Relaxed structures from a DFT study of Zn on Ge's site at the perfect screw dislocation in Ge (Fd-3m)

They can include metastable forms and reference structures, such as a clean host or a free molecule. Learned potentials proposed many of the starting structures, and made any amorphous part.

The defect in the dipole's cell (Ge575Zn), relaxed in r2SCAN:
576
Lattice="21.2816 -19.7002 2.0054 20.7081 19.7002 -2.014 0 0 16.0607" pbc="T T T"
Ge 30.164 10.251 -1.002
Ge 27.831 9.48 -0.777
Ge 13.864 6.901 -0.662
Ge 13.876 9.36 -0.728
Ge 25.521 6.193 -0.568
Ge 16.191 10.202 -0.589
Ge 23.173 10.285 -0.575
Ge 16.189 12.664 -0.554
Ge 25.487 13.591 -0.614
Ge 18.552 6.136 -0.495
Ge 20.866 6.979 -0.485
Ge 20.856 9.442 -0.531
Ge 23.167 12.749 -0.522
Ge 18.503 13.506 -0.48
Ge 18.584 3.676 -0.346
Ge 18.479 15.966 -0.339
Ge 20.783 16.823 -0.32
Ge 20.719 19.28 -0.056
Ge 16.442 0.382 -0.032
Ge 40.813 0.409 0
Ge 14.185 -0.474 0.05
Ge 5.835 0.478 0.081
Ge 30.07 0.549 0.285
Ge 25.753 -3.666 0.414
Ge 14.113 -2.939 0.38
Ge 5.71 2.928 0.376
Ge 36.076 3.626 0.404
Ge 33.762 2.758 0.525
Ge 28.071 -2.82 0.558
Ge 8.043 3.677 0.629
Ge 11.832 -3.875 0.671
Ge 8.04 6.157 0.735
Ge 11.824 -6.296 0.753
Ge 30.463 -6.971 0.871
Ge 31.352 6.969 0.88
Ge 10.365 9.421 1.007
Ge 31.352 9.432 0.951
Ge 9.469 -6.987 1.084
Ge 10.357 6.954 1.09
Ge 32.778 -6.171 1.228
Ge 28.997 6.277 1.212
Ge 12.701 10.191 1.233
Ge 32.778 -3.691 1.332
Ge 28.989 3.857 1.292
Ge 26.674 10.289 1.282
Ge 26.674 12.759 1.342
Ge 7.064 -2.771 1.436
Ge 12.747 2.799 1.404
Ge 15.047 6.106 1.395
Ge 17.363 9.4 1.436
Ge 24.347 9.472 1.416
Ge 15.014 13.48 1.442
Ge 15.066 3.643 1.549
Ge 22.04 6.167 1.53
Ge 17.368 6.938 1.487
Ge 24.356 7.01 1.451
Ge 19.678 10.241 1.477
Ge 19.669 12.702 1.523
Ge 21.982 13.546 1.51
Ge 4.75 -3.638 1.558
Ge 35.109 -2.94 1.586
Ge 26.71 2.918 1.583
Ge 10.751 -0.566 1.678
Ge 19.759 2.855 1.697
Ge 22.066 3.704 1.673
Ge 21.952 16.006 1.659
Ge 34.988 -0.49 1.878
Ge 26.635 0.453 1.911
Ge 17.537 -0.45 2.034
Ge 24.378 -0.401 1.993
Ge 2.293 0.436 1.979
Ge 12.968 0.371 1.966
Ge 19.841 0.399 1.983
Ge 37.304 0.376 1.984
Ge 6.97 -0.335 2.112
Ge 20.041 -16.834 2.281
Ge 22.346 -15.978 2.298
Ge 22.237 -3.704 2.309
Ge 17.594 -2.907 2.282
Ge 22.315 -13.517 2.449
Ge 15.287 -3.756 2.388
Ge 24.542 -2.849 2.353
Ge 37.261 2.825 2.362
Ge 4.537 3.751 2.387
Ge 17.662 -12.764 2.489
Ge 24.632 -12.678 2.518
Ge 17.651 -10.298 2.543
Ge 19.974 -9.468 2.492
Ge 19.953 -7.003 2.452
Ge 15.303 -6.216 2.535
Ge 22.271 -6.165 2.463
Ge 15.341 -13.604 2.577
Ge 24.627 -10.215 2.563
Ge 26.955 -6.921 2.627
Ge 10.624 -2.891 2.618
Ge 12.979 -9.5 2.74
Ge 26.949 -9.38 2.691
Ge 12.988 -7.048 2.746
Ge 29.312 -3.655 2.695
Ge 32.549 3.639 2.661
Ge 29.294 -6.128 2.817
Ge 9.194 3.013 2.764
Ge 32.548 6.109 2.806
Ge 30.101 0.593 2.929
Ge 9.1 0.603 3.048
Ge 30.175 10.265 3.019
Ge 33.984 -7.056 3.233
Ge 8.299 -6.129 3.162
Ge 30.199 3.002 3.213
Ge 11.544 6.116 3.169
Ge 8.313 -3.653 3.282
Ge 11.548 3.645 3.315
Ge 27.846 7.018 3.284
Ge 13.864 9.397 3.295
Ge 27.844 9.48 3.269
Ge 31.622 -2.895 3.361
Ge 13.869 6.931 3.361
Ge 16.189 10.211 3.428
Ge 23.169 10.276 3.439
Ge 25.483 13.579 3.389
Ge 18.544 6.128 3.519
Ge 25.523 6.201 3.456
Ge 20.86 6.972 3.527
Ge 20.853 9.435 3.482
Ge 16.182 12.671 3.462
Ge 23.165 12.739 3.49
Ge 18.496 13.514 3.538
Ge 36.284 -3.762 3.589
Ge 3.546 -2.834 3.625
Ge 16.259 2.816 3.615
Ge 25.542 3.741 3.586
Ge 38.589 -2.915 3.689
Ge 23.237 2.892 3.703
Ge 18.572 3.665 3.666
Ge 18.472 15.977 3.681
Ge 20.776 16.828 3.701
Ge 38.537 -0.456 3.935
Ge 27.973 -0.345 3.862
Ge 3.379 -0.388 3.983
Ge 21.006 -0.425 4.021
Ge 16.307 0.368 3.992
Ge 23.289 0.435 3.99
Ge 33.968 0.369 4.013
Ge 40.834 0.403 3.985
Ge 20.695 19.285 3.987
Ge 13.987 -0.492 4.1
Ge 5.635 0.467 4.063
Ge 23.52 -16.813 4.277
Ge 18.864 -16.02 4.323
Ge 18.763 -3.728 4.302
Ge 21.072 -2.883 4.288
Ge 31.754 -0.571 4.302
Ge 25.745 -3.645 4.427
Ge 14.114 -2.941 4.394
Ge 5.704 2.932 4.392
Ge 36.068 3.646 4.433
Ge 18.842 -13.556 4.481
Ge 25.796 -13.49 4.536
Ge 21.159 -12.707 4.472
Ge 21.113 -10.237 4.52
Ge 16.484 -7.034 4.527
Ge 23.45 -6.961 4.5
Ge 18.797 -6.185 4.456
Ge 28.061 -2.78 4.543
Ge 14.169 -12.789 4.634
Ge 16.473 -9.498 4.567
Ge 23.451 -9.429 4.563
Ge 25.77 -6.114 4.59
Ge 11.779 -3.69 4.647
Ge 33.752 2.798 4.573
Ge 28.122 -12.68 4.698
Ge 14.159 -10.332 4.695
Ge 28.139 -10.222 4.71
Ge 7.984 3.867 4.685
Ge 11.784 -6.17 4.755
Ge 7.993 6.288 4.766
Ge 30.469 -6.986 4.893
Ge 31.36 6.95 4.884
Ge 30.465 -9.447 4.963
Ge 10.365 9.431 5.026
Ge 31.359 9.418 4.963
Ge 9.467 -6.968 5.11
Ge 10.35 6.97 5.1
Ge 32.823 -6.301 5.227
Ge 29.044 6.15 5.241
Ge 32.833 -3.881 5.306
Ge 29.047 3.67 5.346
Ge 12.694 10.209 5.28
Ge 26.658 10.314 5.295
Ge 7.074 -2.812 5.417
Ge 15.046 6.089 5.407
Ge 17.362 9.397 5.45
Ge 24.343 9.471 5.432
Ge 26.658 12.771 5.361
Ge 12.758 2.76 5.451
Ge 22.032 6.17 5.544
Ge 17.366 6.932 5.503
Ge 24.347 7.009 5.467
Ge 19.68 10.239 5.49
Ge 19.674 12.703 5.534
Ge 15.015 13.481 5.467
Ge 21.989 13.55 5.522
Ge 4.756 -3.659 5.559
Ge 35.11 -2.946 5.598
Ge 26.713 2.92 5.599
Ge 15.075 3.62 5.568
Ge 9.067 0.555 5.69
Ge 19.751 2.855 5.708
Ge 22.058 3.708 5.684
Ge 21.962 16.014 5.669
Ge 35.185 -0.484 5.926
Ge 26.836 0.471 5.891
Ge 17.535 -0.462 6.003
Ge 6.852 -0.383 5.977
Ge 24.517 -0.392 6.001
Ge 19.819 0.396 5.971
Ge 37.439 0.366 6.005
Ge 12.85 0.324 6.13
Ge 2.285 0.443 6.051
Ge 20.048 -16.842 6.293
Ge 22.353 -15.993 6.298
Ge 22.251 -3.702 6.328
Ge 17.592 -2.919 6.292
Ge 15.285 -3.767 6.406
Ge 24.561 -2.84 6.38
Ge 37.273 2.808 6.367
Ge 4.533 3.756 6.4
Ge 22.308 -13.538 6.484
Ge 17.668 -12.746 6.516
Ge 24.62 -12.67 6.533
Ge 17.684 -10.276 6.541
Ge 19.959 -7.029 6.455
Ge 15.31 -6.227 6.542
Ge 22.274 -6.167 6.493
Ge 15.352 -13.591 6.604
Ge 24.636 -10.204 6.6
Ge 20.011 -9.486 6.569
Ge 26.954 -6.95 6.636
Ge 9.194 2.881 6.63
Ge 12.984 -9.501 6.728
Ge 26.963 -9.418 6.688
Ge 12.985 -7.039 6.71
Ge 29.274 -3.661 6.679
Ge 32.513 3.64 6.709
Ge 29.275 -6.132 6.823
Ge 10.627 -3.021 6.779
Ge 32.531 6.115 6.831
Ge 31.723 -0.616 6.944
Ge 30.174 10.25 7.027
Ge 10.72 -0.611 7.063
Ge 8.28 -6.126 7.187
Ge 31.625 -3.026 7.228
Ge 11.523 6.11 7.176
Ge 27.837 7.028 7.248
Ge 33.977 -7.033 7.3
Ge 8.274 -3.656 7.33
Ge 11.506 3.637 7.297
Ge 13.871 9.36 7.303
Ge 27.838 9.48 7.252
Ge 30.204 2.878 7.376
Ge 13.863 6.901 7.369
Ge 16.187 10.203 7.442
Ge 25.487 13.591 7.416
Ge 18.551 6.135 7.536
Ge 25.523 6.194 7.462
Ge 20.866 6.978 7.545
Ge 20.856 9.442 7.5
Ge 23.173 10.284 7.455
Ge 16.188 12.665 7.477
Ge 23.167 12.749 7.508
Ge 36.281 -3.76 7.602
Ge 3.566 -2.837 7.63
Ge 16.277 2.823 7.641
Ge 25.537 3.734 7.605
Ge 18.501 13.506 7.551
Ge 38.583 -2.911 7.716
Ge 23.229 2.889 7.709
Ge 18.584 3.674 7.685
Ge 18.479 15.967 7.692
Ge 20.783 16.824 7.711
Ge 33.851 0.323 7.876
Ge 38.533 -0.456 8.005
Ge 3.518 -0.387 8.004
Ge 20.983 -0.429 8.009
Ge 27.859 -0.383 8.024
Ge 16.445 0.375 7.998
Ge 23.284 0.429 7.955
Ge 40.812 0.408 8.031
Ge 20.719 19.282 7.975
Ge 14.187 -0.478 8.08
Ge 5.835 0.48 8.112
Ge 23.509 -16.796 8.305
Ge 18.858 -16.027 8.33
Ge 18.761 -3.744 8.319
Ge 21.065 -2.888 8.296
Ge 30.073 0.554 8.315
Ge 25.766 -3.655 8.444
Ge 14.117 -2.943 8.409
Ge 5.708 2.93 8.403
Ge 36.073 3.626 8.432
Ge 18.872 -13.572 8.485
Ge 25.795 -13.483 8.549
Ge 21.142 -12.656 8.456
Zn 21.156 -10.252 8.525
Ge 16.482 -7.041 8.544
Ge 23.484 -6.987 8.507
Ge 18.804 -6.211 8.467
Ge 16.498 -9.506 8.58
Ge 23.402 -9.441 8.568
Ge 25.777 -6.111 8.6
Ge 28.079 -2.807 8.59
Ge 33.761 2.758 8.556
Ge 14.156 -12.775 8.65
Ge 14.163 -10.304 8.713
Ge 11.836 -3.878 8.7
Ge 8.041 3.68 8.659
Ge 28.112 -12.656 8.764
Ge 28.124 -10.201 8.758
Ge 11.83 -6.299 8.782
Ge 8.038 6.16 8.762
Ge 30.464 -6.969 8.902
Ge 31.354 6.97 8.909
Ge 30.462 -9.437 8.983
Ge 10.36 9.422 9.04
Ge 31.361 9.432 8.983
Ge 9.474 -6.988 9.113
Ge 10.355 6.955 9.121
Ge 28.999 6.278 9.243
Ge 32.778 -6.169 9.259
Ge 28.99 3.858 9.323
Ge 12.696 10.192 9.265
Ge 26.676 10.288 9.31
Ge 32.779 -3.689 9.363
Ge 12.747 2.798 9.433
Ge 15.047 6.105 9.424
Ge 24.349 9.472 9.445
Ge 26.675 12.759 9.371
Ge 7.065 -2.771 9.466
Ge 17.367 6.937 9.517
Ge 24.356 7.009 9.481
Ge 17.361 9.399 9.466
Ge 19.677 10.24 9.506
Ge 15.014 13.482 9.473
Ge 21.981 13.546 9.54
Ge 4.751 -3.637 9.588
Ge 35.11 -2.938 9.616
Ge 26.71 2.919 9.615
Ge 15.066 3.641 9.578
Ge 22.041 6.166 9.56
Ge 19.669 12.702 9.553
Ge 10.752 -0.567 9.707
Ge 19.759 2.853 9.727
Ge 22.066 3.702 9.703
Ge 21.952 16.006 9.689
Ge 34.988 -0.488 9.907
Ge 26.636 0.454 9.94
Ge 24.378 -0.401 10.024
Ge 2.292 0.442 10.014
Ge 12.969 0.37 9.995
Ge 19.842 0.395 10.012
Ge 37.305 0.377 10.014
Ge 17.54 -0.459 10.065
Ge 6.971 -0.335 10.142
Ge 20.042 -16.833 10.307
Ge 22.345 -15.974 10.331
Ge 22.239 -3.716 10.336
Ge 17.599 -2.919 10.312
Ge 22.302 -13.512 10.44
Ge 15.29 -3.762 10.419
Ge 24.542 -2.85 10.38
Ge 37.261 2.827 10.388
Ge 4.539 3.753 10.416
Ge 17.663 -12.753 10.501
Ge 24.617 -12.661 10.541
Ge 19.994 -9.505 10.471
Ge 19.952 -7.042 10.495
Ge 22.265 -6.18 10.473
Ge 15.347 -13.603 10.606
Ge 17.671 -10.282 10.594
Ge 24.646 -10.191 10.552
Ge 15.309 -6.222 10.559
Ge 10.625 -2.893 10.646
Ge 26.961 -9.378 10.733
Ge 26.963 -6.919 10.652
Ge 29.319 -3.651 10.725
Ge 32.549 3.64 10.692
Ge 12.99 -9.502 10.77
Ge 12.993 -7.05 10.777
Ge 29.298 -6.124 10.849
Ge 9.195 3.013 10.792
Ge 32.547 6.11 10.837
Ge 30.102 0.594 10.96
Ge 30.175 10.264 11.048
Ge 9.101 0.602 11.077
Ge 8.3 -6.131 11.191
Ge 30.198 3.003 11.245
Ge 11.544 6.116 11.198
Ge 33.983 -7.054 11.264
Ge 8.314 -3.655 11.311
Ge 11.548 3.645 11.344
Ge 27.845 7.018 11.314
Ge 13.864 9.397 11.325
Ge 27.843 9.48 11.298
Ge 31.627 -2.892 11.394
Ge 13.868 6.931 11.39
Ge 25.483 13.577 11.418
Ge 18.544 6.127 11.548
Ge 25.523 6.2 11.486
Ge 20.853 9.434 11.511
Ge 16.189 10.211 11.458
Ge 23.169 10.275 11.467
Ge 16.182 12.672 11.492
Ge 23.165 12.738 11.519
Ge 36.284 -3.758 11.62
Ge 16.259 2.815 11.644
Ge 25.542 3.74 11.617
Ge 20.86 6.971 11.556
Ge 18.496 13.515 11.568
Ge 38.59 -2.911 11.721
Ge 3.546 -2.835 11.655
Ge 23.237 2.891 11.734
Ge 18.572 3.664 11.695
Ge 18.473 15.977 11.711
Ge 20.777 16.829 11.731
Ge 27.973 -0.345 11.892
Ge 38.538 -0.451 11.966
Ge 3.38 -0.389 12.014
Ge 16.306 0.366 12.02
Ge 23.288 0.434 12.02
Ge 33.971 0.373 12.043
Ge 40.836 0.408 12.018
Ge 20.695 19.285 12.017
Ge 13.986 -0.492 12.13
Ge 21.006 -0.427 12.051
Ge 5.636 0.466 12.093
Ge 23.52 -16.804 12.31
Ge 18.863 -16.018 12.348
Ge 18.763 -3.73 12.343
Ge 21.073 -2.886 12.311
Ge 31.757 -0.568 12.333
Ge 14.112 -2.942 12.422
Ge 5.707 2.931 12.42
Ge 18.84 -13.553 12.491
Ge 25.798 -13.487 12.545
Ge 21.156 -12.702 12.474
Ge 21.113 -10.231 12.523
Ge 23.452 -6.962 12.512
Ge 18.795 -6.188 12.476
Ge 25.746 -3.645 12.453
Ge 36.071 3.648 12.461
Ge 16.466 -9.498 12.594
Ge 23.453 -9.429 12.557
Ge 16.481 -7.034 12.56
Ge 25.771 -6.114 12.613
Ge 28.061 -2.78 12.571
Ge 33.753 2.801 12.604
Ge 14.167 -12.787 12.659
Ge 28.123 -12.678 12.728
Ge 14.155 -10.33 12.741
Ge 28.142 -10.221 12.746
Ge 11.778 -3.691 12.678
Ge 7.987 3.866 12.715
Ge 11.783 -6.171 12.782
Ge 7.997 6.285 12.794
Ge 30.471 -6.985 12.924
Ge 31.357 6.951 12.914
Ge 30.467 -9.446 13.003
Ge 31.348 9.418 12.997
Ge 9.466 -6.969 13.14
Ge 10.353 6.969 13.131
Ge 10.37 9.429 13.06
Ge 32.825 -6.298 13.259
Ge 32.836 -3.878 13.339
Ge 29.042 6.149 13.272
Ge 12.697 10.209 13.313
Ge 26.655 10.313 13.324
Ge 7.074 -2.813 13.446
Ge 29.045 3.669 13.377
Ge 15.046 6.089 13.436
Ge 26.656 12.771 13.391
Ge 12.758 2.759 13.48
Ge 17.366 6.931 13.533
Ge 24.346 7.009 13.498
Ge 17.363 9.396 13.478
Ge 24.341 9.471 13.462
Ge 19.681 10.239 13.519
Ge 15.016 13.483 13.497
Ge 4.757 -3.661 13.588
Ge 35.114 -2.939 13.631
Ge 26.712 2.918 13.631
Ge 15.074 3.621 13.597
Ge 22.032 6.17 13.575
Ge 19.674 12.702 13.563
Ge 21.989 13.549 13.552
Ge 9.069 0.554 13.719
Ge 19.751 2.855 13.738
Ge 22.057 3.709 13.715
Ge 21.963 16.012 13.699
Ge 26.836 0.468 13.921
Ge 17.532 -0.455 14.033
Ge 35.189 -0.476 13.958
Ge 6.853 -0.384 14.007
Ge 24.516 -0.393 14.032
Ge 19.817 0.397 14
Ge 37.445 0.378 14.037
Ge 2.286 0.442 14.082
Ge 12.849 0.324 14.159
Ge 20.047 -16.836 14.317
Ge 22.352 -15.985 14.337
Ge 17.585 -2.91 14.322
Ge 15.28 -3.762 14.438
Ge 22.249 -3.694 14.356
Ge 24.561 -2.841 14.406
Ge 37.281 2.824 14.396
Ge 4.538 3.749 14.431
Ge 22.321 -13.522 14.475
Ge 17.664 -12.752 14.528
Ge 19.977 -9.459 14.547
Ge 19.959 -6.996 14.497
Ge 22.279 -6.157 14.501
Ge 15.345 -13.59 14.632
Ge 24.638 -12.684 14.557
Ge 17.653 -10.288 14.586
Ge 24.627 -10.222 14.587
Ge 15.301 -6.222 14.568
Ge 26.957 -9.417 14.726
Ge 12.977 -7.038 14.743
Ge 26.95 -6.95 14.66
Ge 29.273 -3.663 14.707
Ge 9.196 2.878 14.66
Ge 32.511 3.638 14.74
Ge 12.968 -9.499 14.761
Ge 10.625 -3.021 14.809
Ge 29.274 -6.135 14.853
Ge 32.526 6.114 14.862
Ge 31.723 -0.617 14.974
Ge 10.719 -0.611 15.094
Ge 8.277 -6.126 15.217
Ge 11.525 6.108 15.206
Ge 33.978 -7.033 15.331
Ge 31.624 -3.027 15.259
Ge 11.508 3.635 15.328
Ge 27.834 7.028 15.279
Ge 8.273 -3.656 15.36
Ge 30.201 2.874 15.407
Ge 36.282 -3.759 15.634
Ge 25.536 3.734 15.635
Ge 38.584 -2.909 15.747
Ge 3.568 -2.841 15.658
Ge 16.276 2.828 15.671
Ge 23.228 2.89 15.739
Ge 33.851 0.323 15.908
Ge 38.533 -0.455 16.035
Ge 3.52 -0.392 16.032
Ge 20.981 -0.425 16.039
Ge 23.283 0.43 15.985
Ge 27.854 -0.391 16.057
Ge 23.513 -16.798 16.335
Ge 21.064 -2.882 16.325
Ge 18.875 -16.015 16.362
Ge 18.756 -3.727 16.35
Ge 18.843 -13.555 16.513
Ge 21.159 -12.716 16.498
Ge 21.141 -10.255 16.549
Ge 23.45 -6.962 16.537
Ge 18.786 -6.189 16.495
Ge 25.803 -13.491 16.58
Ge 16.474 -9.495 16.61
Ge 23.462 -9.424 16.589
Ge 16.468 -7.031 16.575
Ge 25.772 -6.129 16.629
Ge 14.152 -12.776 16.681
Ge 14.145 -10.306 16.745
Ge 28.119 -12.66 16.794
Ge 28.124 -10.206 16.788
Ge 30.463 -9.438 17.013
